We ran DFT-r2SCAN on Al1 Fe6 Si1 Zr4 (P-3m1, No. 164) and found that its largest site-resolved magnetic moment is 2.31 μB, its J_s is 0.00 T, its absolute value of the spin polarization at E_F is 0.00 % and its energy advantage of parallel spin alignment over the best alternative arrangement is -5 meV per magnetic atom.